Crystal	Space group	System	Functional	Remark	Result
rock-salt ScSb	Fm-3m	-	DFT-HSE06	-	Poisson's ratio (Voigt–Reuss–Hill average) 0.253; polycrystalline P-wave velocity 4.854 km s⁻¹; shear sound speed (polycrystalline) 2.793 km s⁻¹; Debye temperature from elastic wave velocities 314.8 K
CO2	P42/mnm	at 1 GPa	TASK	-	electron effective mass m* 2.65 m0
La2OsRhSi4	Amm2	-	DFT-r2SCAN	-	density of electronic states g(E) within roughly 0.2 eV on either side of the Fermi level 0.404 states/eV per atom
RuTi3Al4	P4/mmm	-	MACE-MPA-0 (machine-learned potential)	-	c$_{44}$ 114.6 GPa; Poisson's ratio (Voigt–Reuss–Hill average) 0.335; polycrystalline P-wave velocity 6.845 km s⁻¹; shear sound speed (polycrystalline) 3.411 km s⁻¹; Debye temperature from elastic wave velocities 457.6 K
Al$_5$InAs$_3$P$_3$	P3m1	at 3 GPa	WC	-	theoretical band gap 0.46 eV
In2F3	C2/m	+0.75% biaxial strain in the (001) plane	DFT-HSE06	-	mean atomic volume 18.8 Å3/atom
Pb2RuTaO6	P4/mmm	-	HSE12s	-	theoretical band gap 0.00 eV
AuPd$_3$Fe$_2$	P4/mmm	ferromagnetic order	DFT-r2SCAN	doubtful: it includes the strain energy of another functional's geometry	E$_f$ -0.12 eV atom⁻¹
SnVW$_2$Se$_8$	P3m1	-	DFT (LDA)	doubtful: it includes the strain energy of another functional's geometry	E$_f$ -0.33 eV atom⁻¹
ordered Sb$_2$S$_{0.5}$Se$_{2.5}$	C2/m	(001) biaxial strain, ε = -1.2%	MS1	-	density of electronic states g(E) within roughly 0.2 eV on either side of the Fermi level 0.145 states/eV per atom
W$_{13}$Cu$_3$	Amm2	-	EAM (force field)	-	Hill shear modulus 129.2 GPa; E$_{Hill}$ 329.0 GPa; Poisson's ratio (Voigt–Reuss–Hill average) 0.274; polycrystalline P-wave velocity 4.894 km s⁻¹; shear sound speed (polycrystalline) 2.732 km s⁻¹; Debye temperature from elastic wave velocities 363.4 K
monoclinic Fe2TeSeS2	Pm, No. 6	(100) plane strained biaxially by +1%	DFT-r2SCAN	-	lattice parameter a 4.802 Å; length of lattice vector b 3.599 Å; cell parameter along the c axis 5.795 Å; calculated density 6.362 g/cm^3; average nearest-neighbour interatomic distance 2.324 Å; shortest Se–neighbor distance in the first coordination shell 2.372 Å